Compound  Space group  System  Functional  Remark  Vertical absorption energy for exciting an electron from the defect at charge -4 to the conduction band [eV]
HfZrO4 (hafnium zirconate)  #7  Sb substitutional on Hf, spin-polarized, total moment 0 μB at charge state -3 and 1 μB at charge state -4, not the lowest-energy structure but a metastable one at charge state -4  r²SCAN  one charge is never the lowest (negative U); the same atoms are lower as another defect; one charge would lose its carrier to a band; such energies were too low in their lab check  1.17